Crystal	Case	Theory	Remark	O K-edge XANES peak height (absolute cross section, peak 1 of 3) [Mb]	O K-edge absorption cross section at the 2nd of 3 peaks [Mb]	Oxygen K-edge X-ray absorption cross section at peak 3 of 3 [Mb]
amorphous InGaZnO4 (cooled at 270 K/ps)	O atom (neighbours Ga at 1.79 Å (which has 4 O), Zn at 2.01 Å (5 O), In at 2.06 Å (6 O)), defect-free, quenched sample 8, 1 eV broadening, energy scale calibrated to ZnO's measured peak	r²SCAN with a full core hole	not checked against measurements; a learned potential made the glass	0.97	0.60	0.57
non-crystalline In-Ga oxide of metal composition In:Ga = 1:2	O atom (neighbours Ga at 1.96 Å (which has 6 O), Ga at 1.98 Å (5 O), In at 2.18 Å (6 O), In at 2.26 Å (5 O)), melt-quench model no. 1, without defects, 1 eV smearing, energy calibration from the experimental ZnO peak position	r²SCAN with half a core hole	not checked against measurements; a learned potential made the glass	0.94	0.98	1.22